{"compound": "a-HfO2 (6.7 OH/nm²)", "system": "reaction O-H* + RuCp2 → O-Ru(C5H5)* + CpH (RuCp2 = bis(cyclopentadienyl)ruthenium), 1.19 nm² surface unit cell, gas-phase pressure of 10 Pa", "method": "transition-state theory on r2SCAN+rVV10", "remark": "not checked against measurements; one patch of a glass that a learned potential made", "Arrhenius activation energy for desorption of the gaseous product at 250 °C [eV]": 1.11, "log10(A_des / s⁻¹) for the gaseous product at 250 °C": 18.0, "log10 of the desorption rate constant of the gaseous product in s⁻¹ at 250 °C": 7.4}
{"compound": "Si vacancy near the interface of SiO2 on Si(001) under 1.5% biaxial tension", "system": "2.1 Å into the Si from interface 1, at a site bonded to 4 Si", "method": "DFT-r2SCAN", "remark": "one site in one model; one charge is only metastable; the defect moves or rebonds away from this site; includes a wider rearrangement of the stack; a lower state of another sort isn't counted; the same calculation in HSE06 missed its lab check", "thermodynamic transition level ε(0/-1) relative to the Si valence band maximum [eV]": 0.77, "thermodynamic transition level ε(-1/-2) relative to the Si valence band maximum [eV]": 0.81}
{"compound": "zinc-blende SiGe", "space_group": "F-43m", "system": "vacancy of Ge, an ordered alloy, charge -1, spin 1/2, about Cs symmetry, nucleus: Ge with 4 Si at 2.40 to 2.46 Å, 2.46 Å from the atom with the most spin", "method": "DD-PBE0 on HSE06 geometries", "remark": "a lower, rearranged state exists; the state is in doubt; the ground state is unsure; the isotropic part lacks core polarization", "isotropic component of the germanium-73 hyperfine tensor [MHz]": -18.0, "b(⁷³Ge) (hyperfine tensor with A∥ = a + 2b) [MHz]": -2.53}
{"compound": "Ru (0001), bare", "system": "reaction [C2H5O]* + Hf(OtBu)4 → OtBu* + [C2H5O]Hf(OtBu)3 (Hf(OtBu)4 = tetrakis(tert-butoxo)hafnium) at a full inhibitor layer of ethanol (bound by EtOH → C2H5O* + ½ H2; 5.7 per nm²), less one molecule per cell,, 1.57 nm² surface unit cell, gas-phase pressure of 10 Pa", "method": "transition-state theory on rev-vdW-DF2//r2SCAN+rVV10", "remark": "not checked against measurements; an unconfirmed saddle; the separated products may be too high; with estimated vibrations", "common logarithm of the net per-site reaction rate in s⁻¹ at 150 °C, competition from other reactions ignored": -22.5, "common logarithm of the net per-site reaction rate in s⁻¹ at 250 °C, competition from other reactions ignored": -19.2, "common logarithm of the net per-site reaction rate in s⁻¹ at 350 °C, competition from other reactions ignored": -16.9}
{"compound": "hydrogenated amorphous silicon carbonitride (a-SiCN:H, 39 at.% H, Si36N22C28H54 cell)", "system": "reaction Si-H + CH3OH → Si-OCH3 + H2 of one molecule with one Si-H bond, one typical 1.49 Å Si–H bond, bonded neighbours: 2 H and 2 C for the target Si, 1 Si for the outgoing H", "method": "transition-state theory on r2SCAN+rVV10", "remark": "not checked against measurements; the glass is a bond-switching model; no tunnelling or back reaction", "pre-exponential factor including the ZPE term at 900 °C (log10 of the value in s⁻¹)": 12.4}
{"compound": "the (31-42) twin boundary in hcp Zr", "method": "r2SCAN + Landauer transport", "remark": "this method missed its lab check; may depend on the cell's size", "areal resistance [fΩ m²]": 3.02, "mean electron reflectance [%]": 59.8, "area-normalized Landauer conductance [×10¹⁵ S/m²]": 0.1979}
{"compound": "diamond cubic Si", "space_group": "Fd-3m", "system": "Au on Si's site", "method": "r2SCAN with HSE06 band edges", "remark": "unreliable, as a larger cell changes the relaxation energy greatly", "⟨ħω⟩ (e⁻ capture, initial q = +1) [meV]": 36}
{"compound": "alpha-quartz silicon dioxide", "space_group": "No. 154", "system": "Mg dopant on a Si site paired with H at an interstitial site (Mg(Si)–H(i)), spin-polarized, total moment 1 μB at charge state -2 and 0 μB at charge state -3", "method": "DD-r2SCAN", "remark": "one charge is never the lowest (negative U); the pair isn't bound at some charges; an unsure charge correction; such values missed their lab check", "reorganisation energy λ for q = -2, starting at the q = -3 equilibrium geometry [eV]": 3.60, "reorganisation energy λ for q = -3, starting at the q = -2 equilibrium geometry [eV]": 3.24}